DFT results

GaAsO₄ (P2₁/c) by r²SCAN+rVV10 -> total magnetic moment per atom 0.0 μB per atom
Cs₄Li₃F₇ (P321) by r2SCAN -> total magnetic moment per atom 0.0 μB per atom
3R-MoSe₂ by optB86b-vdW -> total magnetic moment per atom 0.0 μB per atom
Ba5Pd3H2 (C2/m) by r2SCAN -> total magnetic moment per atom 0.0 μB per atom